First-principles data

monoclinic K3Ce2ZrSe6 (C2/m, No. 12) was studied in r2SCAN+rVV10, where its average K Bader charge equals 0.79 e, its average Ce Bader charge equals 1.77 e, its average Zr Bader charge equals 1.87 e and its average Se Bader charge equals -1.30 e.
tetragonal BaMg30MnO32 (P4/mmm, No. 123) was studied in r2SCAN+U, where its average Ba Bader charge equals 1.35 e, its average Mg Bader charge equals 1.74 e, its average Mn Bader charge equals 1.46 e and its average O Bader charge equals -1.72 e.
Within r2SCAN, orthorhombic Sc3AgGa (Cmcm, No. 63) is found to have an average Sc Bader charge of 1.21 e, an average Ag Bader charge of -1.60 e and an average Ga Bader charge of -1.75 e.
ZrNiAl3 (P21/m) was studied in r2SCAN, where its average Zr Bader charge equals 1.21 e, its average Ni Bader charge equals -3.71 e and its average Al Bader charge equals 0.83 e.
Within r2SCAN+rVV10, monoclinic C4H12Cl2FeO4 (P21/c, No. 14) is found to have an average Fe Bader charge of 1.47 e, an average H Bader charge of 0.25 e, an average C Bader charge of 0.45 e, an average O Bader charge of -1.19 e and an average Cl Bader charge of -0.73 e.
Within r2SCAN, hexagonal AgF (P63/mmc, No. 194) is found to have an average Ag Bader charge of 0.74 e and an average F Bader charge of -0.74 e.
Within r2SCAN, tetragonal YRuIrGe2 (I-4m2, No. 119) is found to have an average Y Bader charge of 1.80 e, an average Ru Bader charge of -0.57 e, an average Ir Bader charge of -1.13 e and an average Ge Bader charge of -0.05 e.
Within r2SCAN, SrSiN2 (P21/c) is found to have an average Sr Bader charge of 1.54 e, an average Si Bader charge of 3.15 e and an average N Bader charge of -2.34 e.
Within r2SCAN+rVV10, C11H16BrClNOPt (P-1) is found to have an average N Bader charge of -1.27 e, an average H Bader charge of 0.04 e, an average Pt Bader charge of 0.46 e, an average C Bader charge of 0.18 e, an average O Bader charge of -1.13 e and an average Br Bader charge of -0.04 e.
tetragonal TmAu2 (I4/mmm, No. 139) was studied in r2SCAN, where its average Tm Bader charge equals 1.75 e and its average Au Bader charge equals -0.87 e.
trigonal NaLi2CoH6 (P-3m1, No. 164) was studied in r2SCAN, where its average Na Bader charge equals 0.85 e, its average Li Bader charge equals 0.89 e, its average Co Bader charge equals 0.28 e and its average H Bader charge equals -0.49 e.
Within r2SCAN, tetragonal CaPd4Sn6 (I-42m, No. 121) is found to have an average Ca Bader charge of 1.42 e, an average Pd Bader charge of -0.75 e and an average Sn Bader charge of 0.27 e.
Within r2SCAN, monoclinic CaPtAs2 (P2/m, No. 10) is found to have an average Ca Bader charge of 1.45 e, an average Pt Bader charge of -0.67 e and an average As Bader charge of -0.39 e.
tetragonal Nb6MoRh (I4/mmm, No. 139) was studied in r2SCAN, where its average Nb Bader charge equals 0.32 e, its average Mo Bader charge equals -0.53 e and its average Rh Bader charge equals -1.41 e.
tetragonal Ca2Cu4ZnGa3 (P-4m2, No. 115) was studied in r2SCAN, where its average Ca Bader charge equals 1.42 e, its average Cu Bader charge equals -0.52 e, its average Zn Bader charge equals -0.06 e and its average Ga Bader charge equals -0.23 e.
tetragonal TaVMn2Fe2Ge2 (P-4m2, No. 115) was studied in r2SCAN, where its average Ta Bader charge equals 0.78 e, its average V Bader charge equals 0.80 e, its average Mn Bader charge equals 0.21 e, its average Fe Bader charge equals -0.12 e and its average Ge Bader charge equals -0.89 e.
Within r2SCAN, tetragonal FePd12In3 (P4/mmm, No. 123) is found to have an average Fe Bader charge of 0.85 e, an average Pd Bader charge of -0.28 e and an average In Bader charge of 0.84 e.
Within r2SCAN+rVV10, PbHfBr6 (C2/m) is found to have an average Pb Bader charge of 1.25 e, an average Hf Bader charge of 2.31 e and an average Br Bader charge of -0.59 e.
orthorhombic InTeS (Cmcm, No. 63) was studied in r2SCAN+rVV10, where its average In Bader charge equals 1.22 e, its average Te Bader charge equals -0.24 e and its average S Bader charge equals -0.98 e.
monoclinic Ba3Cu2Sb4 (C2/m, No. 12) was studied in r2SCAN+rVV10, where its average Ba Bader charge equals 1.28 e, its average Cu Bader charge equals -0.15 e and its average Sb Bader charge equals -0.88 e.
LiAgHfTe3 (P21/m) was studied in r2SCAN+rVV10, where its average Li Bader charge equals 0.90 e, its average Ag Bader charge equals 0.02 e, its average Hf Bader charge equals 1.84 e and its average Te Bader charge equals -0.92 e.
tetragonal K5CoO2S (P4/mmm, No. 123) was studied in r2SCAN+rVV10, where its average K Bader charge equals 0.78 e, its average Co Bader charge equals 0.29 e, its average O Bader charge equals -1.33 e and its average S Bader charge equals -1.57 e.
Ni3(P2O7)2 (P21/c) was studied in r2SCAN+U, where its average Ni Bader charge equals 1.52 e, its average P Bader charge equals 3.88 e and its average O Bader charge equals -1.44 e.
trigonal BaLaAu2Zn2 (P-3m1, No. 164) was studied in r2SCAN, where its average Ba Bader charge equals 1.27 e, its average La Bader charge equals 1.55 e, its average Au Bader charge equals -1.30 e and its average Zn Bader charge equals -0.11 e.